Simulation summary

r²SCAN gives a neutral S monovacancy (V_S) in barium palladium sulfide BaPdS (space group Cmcm, orthorhombic) (S-rich) an E_form of 3.78 eV.

r²SCAN predicts that the Fe-Co-Al compound FeCo4Al3 (space group P4/mmm, tetragonal) (remark: the magnetic order is undecided) has a highest magnetic moment on any atom of 3.03 Bohr magnetons, a magnetisation μ_0M of 0.70 T, an absolute DOS spin polarization at E_F of 45 % and a ferromagnetic stabilization energy relative to the lowest competing magnetic order of 0.0 meV per magnetic atom.

r²SCAN+rVV10 predicts that the vanadium sulfide V4S7 (space group C2/m, monoclinic) has a ρ_calc of 3.63 g/cm^3, an energy above the convex hull of competing phases of 41 meV/atom, a cohesive energy E_c of 4.87 eV per atom and a total DOS at the Fermi energy of 0.18 per eV per atom.

r²SCAN+rVV10 predicts that S4 Se1 Sn1 Ta2 (space group P-1, triclinic) has a ρ_calc of 6.58 g/cm^3, an energy above the convex hull of competing phases of 9 meV/atom, a cohesive energy E_c of 5.41 eV per atom and a total DOS at the Fermi energy of 0.33 per eV per atom.